DFT results

| crystal | symmetry | functional | average longitudinal optical (LO) phonon energy [meV] |
|---|---|---|---|
| CaCu₂S₂ | P3̄m1 | DFT-r2SCAN | 37 |
| SrCd2As2 | P-3m1 | r²SCAN+rVV10 and r²SCAN | 24 |
| CdSiN₂ | Pna2₁ | DFT-r2SCAN | 77 |
| SrCa2BiN | P4/mmm | r²SCAN+rVV10 and r²SCAN | 34 |
| Mg₄P₆N₁₂Te | I4̄3m | DFT-r2SCAN | 91 |
| Sr3Ge2O7 | I4/mmm | DFT-r2SCAN | 71 |
| Sr₂MgUO₆ | P2₁/c | DFT-r2SCAN | 59 |
| BaSrTi₂N₄ | P4mm | DFT-r2SCAN | 61 |
| Al2GeS | I-42d | DFT-r2SCAN | 47 |
| SnBS3 | P21/c | r²SCAN+rVV10 and r²SCAN | 21 |
| BaF4 | P21/m | DFT-r2SCAN | 38 |
| CaHf₂TeO₈ | Cmmm | DFT-r2SCAN | 72 |
| Ca₂TeSe | R3̄m | r²SCAN+rVV10 and r²SCAN | 30 |
| MgGaAlO₄ | P4₁22 | DFT-r2SCAN | 92 |
| antifluorite Li₂Se | - | DFT-r2SCAN | 48 |
| YBiO₃ | R3c | DFT-r2SCAN | 59 |
| cubic BAs | F4̄3m | DFT-r2SCAN | 87 |
| SrAg₂SiS₄ | I222 | DFT-r2SCAN | 25 |
| Ba2LuTaO6 | Fm-3m | DFT-r2SCAN | 64 |
| YCuSc4S8 | R3m | DFT-r2SCAN | 43 |
| marcasite-type OsP₂ | - | DFT-r2SCAN | 47 |
| CoAuS₂ | R3̄m | DFT-r2SCAN | 25 |
| HfRhBi | F4̄3m | DFT-r2SCAN | 26 |
| BeCdGe₂As₄ | I4̄ | DFT-r2SCAN | 31 |
| SnSbBS4 | P21 | r²SCAN+rVV10 and r²SCAN | 20 |
| CaBi₄O₉ | P2/c | DFT-r2SCAN | 46 |
| Sr5Bi2O2 | P4/mmm | r²SCAN+rVV10 and r²SCAN | 26 |
| Ca₂CdP₂ | Cmc2₁ | DFT-r2SCAN | 36 |
| perovskite CsCaH₃ | - | DFT-r2SCAN | 103 |
| Li2PtH6 | Fm-3m | DFT-r2SCAN | 45 |
| BaNb4O11 | P6322 | DFT-r2SCAN | 79 |
| RhNbO₄ | I4₁md | DFT-r2SCAN | 52 |